DFT results

Measurements on Ti (P63/mmc) find a shear modulus of 45 GPa (298 K, annealed) and a Young's modulus of 120 GPa (typical value). Measurements on Ti (hcp, P63/mmc) find a Poisson's ratio of 0.34. When face-centered cubic Ti is calculated with GFN1-xTB (tight binding), the G_VRH is 61.65 GPa, the Hill Young's modulus EH is 163.1 GPa, the c11 is 222.6 GPa, the c12 is 118.5 GPa, the c44 is 69.02 GPa and the Poisson's ratio (Voigt–Reuss–Hill average) is 0.323.
When tetragonal NaTmO2 (#141) (ε_biax = +3% in the (001) plane) is calculated with PBE, the volume is 13.9 Å³ per atom.
When monoclinic ordered Hf0.5Zr0.5O2 (#7) ([001] axis strained uniaxially by +2.25%) is calculated with PBEsol, the unit-cell edge length a is 5.103 Å, the cell length b is 5.139 Å, the unit-cell edge length c is 5.389 Å, the ρ_calc is 7.963 g/cc, the ⟨dNN⟩ is 2.070 Å and the shortest Hf–X distance (X in the first shell) is 2.031 Å.
We ran vdW-DF-C09 on 1T-SnSe2 and found that its frequency of the lowest Γ-point optical mode (negative values denote imaginary frequencies) is 128.9 cm⁻¹.
When NaCl-type LaAs (ε_biax = +3% in the (001) plane) is calculated with vdW-DF-cx (remark: doubtful), the DOS within ~0.2 eV of EF is 0.101 states/eV per atom.
We ran vdW-DF on hexagonal MoP (#194) (remark: doubtful: it includes the strain energy of another functional's geometry) and found that its formation energy is -0.48 eV/atom.
When orthorhombic TiIrO4 (#65) ([001] axis strained uniaxially by +1.5%) is calculated with r2SCAN, the DOS within ~0.2 eV of EF is 0.375 states/eV per atom.
We ran PBE+D3(BJ) on CdI2-type MgI2 (ε_biax = -1% in the (0001) plane) and found that its hole effective mass (harmonic mean over directions) is 0.666 m_e, its energy relative to the unstrained structure is 1.323 meV atom⁻¹ and its average in-plane stress (tensile positive) is -0.625 GPa.
When monoclinic SnWO5 (#9) is calculated with PBEsol (remark: doubtful), the average electron effective mass is 1.45 m_e.
We ran MACE-MPA-0 (machine-learned potential) on rhombohedral Fe2Co4InAl (#166) and found that its volume is 12.5 Å³ per atom.
We ran PBEsol on tetragonal Ti6InAlC2 (#123) (shear strain of +6.75% between the [001] and [100] directions) and found that its ⟨dNN⟩ is 2.237 Å, its shortest C–X distance (X in the first shell) is 2.078 Å and its d_max from C to its first coordination shell is 2.090 Å.
We ran PET-OMat-S (machine-learned potential) on antiperovskite La3InC and found that its G_VRH is 35.16 GPa, its Hill Young's modulus EH is 86.42 GPa, its c11 is 102.1 GPa, its c12 is 28.62 GPa, its c44 is 34.15 GPa and its Poisson's ratio (Voigt–Reuss–Hill average) is 0.229.